the gas-phase reaction WCl5 + cyclo[OSiH2OSiH2OSiH2OSiH2] → W(OSiH2OSiH2OSiH2OSiH2Cl)Cl4, second reactant: a molecular model of a siloxane ring of four Si; surface modeled: silica | ωB97X-D3(BJ) (remark: the new group bends back onto the metal, which a surface may not allow) | entropy of reaction at 298 K and 1 bar -197.2 J/(mol K) | zero-point energy correction to the reaction enthalpy 6.5 kJ/mol
gas-phase protolysis Si(CH3)4 + CH3C(O)OH → Si(CH3)3(OC(CH3)(O)) + CH4 | ωB97X-D3(BJ) | entropy of reaction at 298 K and 1 bar -12.4 J/(mol K) | zero-point energy correction to the reaction enthalpy -3.6 kJ/mol
the gas-phase protolysis MoOCl3I + HI → MoOCl2I2 + HCl | ωB97X-D3(BJ) | entropy of reaction at 298 K and 1 bar 3.4 J/(mol K) | zero-point energy correction to the reaction enthalpy 1.3 kJ/mol
the gas-phase oxidative addition IrCp + CH4 → IrH(CH3)Cp | ωB97X-D3(BJ) | entropy of reaction at 298 K and 1 bar -153.1 J/(mol K) | zero-point energy correction to the reaction enthalpy 2.6 kJ/mol